Formula, Case, Method, Remark, Reaction energy from the separated reactants to the separated products [eV]
"aminated monoclinic HfO2(001), with 3.8 bridging NH2 and 3.8 bridging OH per nm²", "reaction O-H* + HfCl4 → O-HfCl3* + HCl at a full inhibitor layer of aniline (bound by aniline + NH2* → C6H6N* + NH3; 3.8 per nm²), 1.06 nm² cell", ωB97M-V//r2SCAN+rVV10, not checked against measurements; the slab has a lower form, -0.59